Simulation summary

With HSE06 hybrid DFT, we obtain for a substitutional B impurity at the In site (B_{In}) in AsIn a r_min(B–As), charge state q = 0 of 2.19 angstrom and an off-center displacement of B (charge state 0) of 0.05 angstrom.